[r2SCAN+rVV10] unsupported 5-cation-layer HfO2 (111) slab cleaved from the monoclinic P21/c phase, with 1 × (O replaced by 2 Cl) on each face per 49 Å² cell (remark: not checked against measurements): mean interplanar spacing of cation planes 1 and 2 over both film surfaces, indexed from each surface inwards = 2.814 angstrom, mean interplanar spacing of cation planes 2 and 3 over both film surfaces, indexed from each surface inwards = 2.808 angstrom
[r2SCAN+rVV10] free-standing (001) slab of polar orthorhombic (Pca21) Hf0.5Zr0.5O2 with 3 cation layers, polar axis c, Hf and Zr in alternate planes, with 1 × (OH⁻ added on the positive face and H⁺ added on the negative face) per 26 Å² cell (remark: not checked against measurements): interplanar spacing of cation planes 1 and 2, indexed from the surface the polarization points toward = 2.448 angstrom, interplanar spacing of cation planes 2 and 3, indexed from the surface the polarization points toward = 2.477 angstrom
[r2SCAN+rVV10] a free-standing (001) film of 6 cation layers cut from tetragonal (P42/nmc) ZrO2, indexed on a 3.6 × 3.6 × 5.2 Å cell, with 1 H2O taken up on each face per 26 Å² cell (remark: not checked against measurements; the film left that phase as it relaxed, and what it became depends on the search): mean interplanar spacing of cation planes 1 and 2 over both film surfaces, indexed from each surface inwards = 2.635 angstrom, mean interplanar spacing of cation planes 2 and 3 over both film surfaces, indexed from each surface inwards = 2.641 angstrom, mean interplanar spacing of cation planes 3 and 4 over both film surfaces, indexed from each surface inwards = 2.639 angstrom